First-principles data

According to rVV10, orthorhombic ordered Hf3Te0.5Se1.5 (space group Amm2, #38) has an incompressibility of 57 GPa.